Compound & Space group & Case & Method & Remark & Result \\
\hline
a-CaMgSi₂O₆ & - & reaction Ca-O + H2 → Ca-H + H-O of one molecule with one Ca-O bond, at one 2.36 Å bond picked as typical, with the attacked Ca bonded to 6 O, and the leaving O to 1 Si, 1 Mg and 1 Ca at angles of 104° and 129° to the bond, with the molecule beside it, before it reacts & r2SCAN+rVV10 & a learned potential made the glass & distance from the attacked Ca to the leaving O 2.36 Å; distance from the attacked Ca to the molecule's attacking H 2.67 Å; distance from the molecule's attacking H to the transferred H 0.75 Å; distance from the leaving O to the transferred H 3.70 Å \\
a-In–Ga–Zn–O with cation ratio In:Ga:Zn = 2:2:1 & - & O atom (bonded to 1 In and 2 Ga; 2.73 Å from the defect) at interstitial H (charge -1; as a hydroxyl; nearest metals In at 2.6 Å, Ga at 2.7 Å, In at 2.8 Å, Ga at 2.8 Å and In at 2.8 Å) & LAK on r2SCAN geometries & such values missed their lab check; a learned potential made the glass; metals trap two of the electrons, and in HSE06 such forms are almost never as stable as charge +1; includes a lasting rearrangement of the glass & quadrupole coupling C_Q of ¹⁷O 5.25 MHz \\
alpha-quartz silicon dioxide & #154 & defect pair of Si-site Hf and Si-site Hf, charge-state-specific ground-state geometry & r2SCAN & the supercell may bias an open shell's anisotropy; depends on the cell's size; not checked against measurements & lowest principal value of the elastic dipole (positive if it expands the crystal) (charge +1, Fermi level at the valence band top) -2.8 eV; middle principal value of the elastic dipole (positive if it expands the crystal) (charge +1, Fermi level at the valence band top) 2.7 eV; highest principal value of the elastic dipole (positive if it expands the crystal) (charge +1, Fermi level at the valence band top) 13.3 eV \\
(001)Si/HfO₂ structure & - & O atom (bonded to 3 Hf at 2.06 to 2.14 Å; 1.9 Å from the defect's centre; 6.9 Å into the amorphous HfO2 from the interface) at an O vacancy (charge +2; 6.6 Å into the amorphous HfO2 from the interface) in a stack & PBEsol ΔSCF on HSE06 geometries & atoms' shifts narrowly missed their lab check; one small model of the interface & final-state (screening) part of the O 1s shift (relative to the mean line inside the amorphous HfO2 without the defect) -0.04 eV \\
SrZrO₃ (perovskite, 8 f.u. cell, 2 Hf in place of Zr) & - & single quasirandom atomic arrangement, relaxed to σij = 0 & HSE06 on r2SCAN+rVV10 geometries & not checked against measurements & energy relative to 0.75 perovskite SrZrO3 + 0.25 perovskite SrHfO3 -0.3 meV per formula unit \\
bare monoclinic HfO2(-111) & - & surface O atom (bonded to 2 Hf, and to C of the adsorbate; 0.1 Å above the adsorbate-free surface's top heavy atom) beside intact adsorbed CoCp(CO)2, coverage 0.76 per nm² & r2SCAN on r2SCAN+rVV10 geometries & - & Bader charge of O (ground state) -1.28 e; Bader charge of O (with the core hole, counting its charge) -0.77 e \\
bare β-Ga₂O₃(010) slab & - & etch step HBr(g) → Br (on 2 Ga) + H (on 1 O) (HBr splitting its H-Br bond, starting over Ga and O), 1.37 nm² surface cell & HSE06-D3(BJ)//r2SCAN+rVV10 & the surface is metastable, as it has a lower form & calculated gap of the thin slab with its surface states (before the step) 3.06 eV; highest occupied level of the slab (before the step, relative to vacuum) -7.21 eV; lowest unoccupied level of the slab (before the step, relative to vacuum) -4.16 eV; calculated gap of the thin slab with its surface states (with the products adsorbed) 3.07 eV \\
N₂H₄* → NH₂NH* + H* on acac-precovered Mo(321) (1.8 acac/nm²) & - & 1.67 nm² cell, acac: acetylacetonate & rev-vdW-DF2 & not checked against measurements; the layer has a lower arrangement that the search missed & reaction energy (each species adsorbed separately) -1.27 eV \\
an O vacancy near the interface of Al2SiO5 on GaN(0001) & - & 5.0 Å into the amorphous Al2SiO5 from interface 1, the Ga face, (0001), of GaN against Al2SiO5, at a site bonded to 2 Al + 1 Si & HSE06 & one site in one model; a metastable level; this method missed its lab check & transition level above valence band of GaN (+1/0) 1.98 eV; transition level below conduction band of GaN (+1/0) 1.23 eV; transition level above valence band of amorphous Al2SiO5 (+1/0) 2.84 eV; transition level below conduction band of amorphous Al2SiO5 (+1/0) 2.88 eV \\
amorphous gallium zinc oxide with an atomic Ga:Zn ratio of 1:1 & - & O atom (bonded to 2 Ga and 1 Zn; 3.08 Å from the defect) at an O vacancy (charge 0; the missing O was bonded to 2 Ga and 1 Zn; nearest metals Ga at 1.5 Å, Ga at 1.7 Å, Zn at 2.5 Å, Ga at 3.5 Å and Ga at 3.8 Å) & r2SCAN & not checked against measurements; a learned potential made the glass; with the core hole its sign may differ & initial-state O 1s binding-energy shift (relative to its element's mean in the defect-free film) 0.10 eV; initial-state O 1s binding-energy shift (relative to the same atom without the defect) -0.08 eV \\
bare, unpassivated NiSi(010) (space group No. 62, Pnma setting, b shortest) & - & N atom (bonded to 2 C and Hf, and to Si of the surface; one of 2 alike) of intact adsorbed Hf(NMe2)4, surface concentration Γ = 0.44 nm⁻² & PBEsol ΔSCF on r2SCAN+rVV10 geometries & its lab check passed, but had no case like this; the thin slab distorts; the surface is metastable, as it has a lower form; partly dissociated, with a bond stretched by over 18% & core-level N 1s binding energy (from the Fermi level, calibrated to one measured line) 399.19 eV \\
amorphous In-Zn oxide (In:Zn = 2:1) & - & Zn atom (bonded to 4 O; 2.42 Å from the defect) at interstitial H (charge +1; as a hydroxyl; nearest metals Zn at 2.3 Å, Zn at 2.4 Å, In at 2.7 Å, Zn at 2.9 Å and In at 2.9 Å) & LAK on r2SCAN geometries & such values missed their lab check; a learned potential made the glass & quadrupole coupling C_Q of ⁶⁷Zn 32.5 MHz \\
alpha-Al2O3 & R-3c & Ca on Al's site next to interstitial Cu, charge +1, spin 1/2, about C1 symmetry, nucleus: Cu with 6 O at 1.86 to 2.03 Å and 2 Al at 2.23 to 2.27 Å, part of the defect and with the most spin & DD-PBE0 on HSE06 geometries & not checked against measurements & quadrupole coupling eQVzz/h of ⁶³Cu -124 MHz \\
an extra Mg atom in amorphous TaC & - & relaxed from the largest voids, mean over sites & RPBE on r2SCAN geometries & the same calculation in r2SCAN missed its lab check; a learned potential made the glass; an estimate, as the glass settled further at some sites; the glass settled further at some sites; other atoms move most in some hops; single hops understate the barrier to diffusion & solution energy at the easiest hop's saddle (against bulk Mg) 1.46 eV \\
cubic diamond (carbon) & - & substitutional Cr impurity, charge 0, spin 1, about Td symmetry, nucleus: C with 4 C at 1.50 to 1.56 Å, 2.57 Å from the atom with the most spin, mean of 12 alike & PBEsol on HSE06 geometries & - & isotropic ¹³C hyperfine coupling a 15.3 MHz; axial ¹³C hyperfine coupling b (A∥ = a + 2b) 1.60 MHz; net spin on the atom (in its Voronoi cell) 0.017 electrons \\
NbB₂ (niobium diboride) & #191 & Zn interstitial & optB86b-vdW on r2SCAN geometries & not checked against measurements; it pushes an atom of B off its site & solution energy (against bulk Zn) 7.35 eV \\